First-principles data

When the (11-20) surface of La2O2Se [P-3m1] (6.1 Å film) is calculated with HSE06@PBE, the ionization energy is 4.55 eV. We ran WC on a nitrogen-on-oxygen substitution (N_O) (site 4 of 4) in Cu2InAlO4 [P-6m2, No. 187] (12.5% N-doped) and found that its net μ_spin per cell is 1 Bohr magnetons and its maximum spin magnetic moment on a single atom is 0.494 Bohr magnetons. When a neutral B vacancy in calcite-type FeBO3 [R-3c] (40-atom cell) is calculated with PBE, the average outward displacement of the defect's nearest neighbors is 0.261 Å and the maximum change in position of a host atom is 0.309 Å. When a neutral O vacancy (site 4 of 5) in K3TaNb2O9 [Amm2] (30-atom cell, from the pure elements) is calculated with MACE-MPA-0+D3(BJ) (machine-learned potential), the defect formation energy is 4.98 eV.